We ran r²SCAN on a (110) slab of L21 Ni2VGa (nonmagnetic calculation) and found that its surface energy is 2.00 J/m².
When the (10-10) surface of Zr3Rh2In3 [P-62m] is calculated with r²SCAN, the surface energy is 1.51 J/m².